Simulation summary

Q: What does r²SCAN give for Ho3SbO3 (C2/m, monoclinic)?
A: The distance to the next valence band is 0.07 eV.

Q: What does r²SCAN+rVV10 give for BaYCuSe3 (P21/m, monoclinic)?
A: The distance to the next valence band is 0.14 eV.

Task: estimate the r²SCAN+rVV10 result for AgHg2Br5 (Cm).
Answer: distance to the next valence band 0.29 eV

Q: What does r²SCAN+rVV10 give for Fr2NaDyI6 (Fm-3m, cubic)?
A: The distance to the next valence band is 0.00 eV.